## Al7BN8 (Cm), In-for-B substitution, alloy with ordered site occupancies
HSE06 results
highest stable charge state: 0.00 e

## MgO (Fm-3m), Au on Mg's site
HSE06 results
remark: a further charge may be stable
highest stable charge state: 3 e
q_min (lowest stable charge state): -1 e

## rhombohedral aluminium fluoride, Zn at an interstitial site
HSE06 results
remark: a further charge may be stable; a lower state may be missing; this method missed its lab check
highest stable charge state: 2 e
q_min (lowest stable charge state): 0.00 e

## 3C-silicon carbide (F-43m), Zn at an interstitial site
r2SCAN with HSE06 band edges results
remark: a further charge may be stable; a lower state may be missing
highest stable charge state: 2 e
q_min (lowest stable charge state): 0.00 e